DFT results

Within LAK on r2SCAN geometries, GaAs (F-43m) with Hf on 6.25% of the Ga sites (1.4×10²¹ cm⁻³) (periodic array of neutral dopants, at the undoped r2SCAN lattice, no spin-orbit coupling) (remark: not checked against measurements) is found to have a mean energy of the 2nd-lowest spin-minority Hf d-like level in the CB above the VB edge of 4.52 eV, an E_bottom of the second-lowest minority-spin Hf d level in the CB measured from the VBM of 4.13 eV, an upper edge of the second-lowest spin-minority Hf d level lying in the CB, above E_VBM of 4.84 eV, an occupied fraction of the second-lowest minority-spin Hf d-like level in the CB of 0.0 % and a Hf weight of the second-lowest minority-spin Hf d state in the conduction band of 32 %.